When triclinic SrAs₂Se₂S₂ (P1, no. 1) is calculated with HSE06, the ΔEf is -0.7 eV/atom.
When LaPtAu3 (Imm2) is calculated with PET-MAD-S 1.6 (machine-learned potential), the ΔEf is -0.6 eV/atom.
We ran PBEsol on a (100) slab of tetragonal ScMn₂Al₅ (I4/mmm, no. 139) (3.9 Å slab) and found that its total magnetic moment per atom is 0.8 μB per atom.
We ran HSE06 on Mn substituting for Ge in L12 Ni3Ge (Pm-3m) (1 in 8) (remark: doubtful) and found that its substitution energy is -1.3 eV.
When monoclinic Pd₈SnSb₂ (C2/m, no. 12) is calculated with PBEsol, the bulk modulus K is 157 GPa.
We ran PBEsol on Bi substituting for Zn in stannite Cu2ZnGeS4 (I-42m) (1 in 4) and found that its substitution energy is 2.7 eV.
We ran r2SCAN on a (100) slab of tetragonal Y₂Sb (P4/nmm, no. 129) (11.0 Å slab) and found that its calculated VBM–CBM gap is 0.0 eV.
When a (110) slab of tetragonal Pt₄Pd₄Zn (I4/mmm, no. 139) (17.4 Å slab) is calculated with HLE17, the calculated VBM–CBM gap is 0.0 eV.
We ran r2SCAN on substitutional In on the Sn site (In_Sn) in tetragonal U₂Fe₂Sn (P4/mbm, no. 127) (In doping level: 16.7%) (remark: doubtful: the average over energy may be far from the value at the Fermi level itself, and can even change the other way) and found that its D(E) averaged from about 0.4 eV below to about 0.4 eV above EF is 1.158 states/eV per atom.
When monoclinic Ga₆PSb₄As (C2, no. 5) is calculated with PBEsol, the longitudinal sound speed in the polycrystalline material is 4.406 km s⁻¹, the vt (polycrystal) is 2.554 km s⁻¹ and the ΘD (elastic) is 285.1 K.
When substitutional Au on the Ge site (Au_Ge) in orthorhombic copper germanate (site fraction 1/6) is calculated with PBEsol+DMFT (remark: not the ground state), the largest paramagnetic-state d-shell local moment at long times is 0.870 μB and the highest instantaneous on-site magnetic moment of the d electrons is 0.947 μB.
We ran vdW-DF-cx on hexagonal Au₃Cu₃Ga (P6₃/m, no. 176) and found that its D(E) averaged from about 0.4 eV below to about 0.4 eV above EF is 0.283 states/eV per atom.